## (010) Ca3Ag2Ge4 surface (No. 12), film thickness 8.7 Å
PBEsol results
DOS near EF (about ±0.2 eV): 0.484 states/eV per atom

## (100) Fe3PtNi3 surface (No. 107), film thickness 3.8 Å
r²SCAN results
net magnetization: 1.78 Bohr magnetons per atom

## Ni5AuIn2 (No. 139)
r²SCAN results
remark: doubtful
volume: 13.6 Å3/atom

## Ta12Ag2Ir13 (No. 42), intermediate pair configuration
PET-OMAD-S (machine-learned potential) results
remark: doubtful: the cells may differ in a second way, such as a distortion that only some of them made, so their differences needn't come from the stated change
pair interaction energy E_int (negative values indicate attraction): 0.014 eV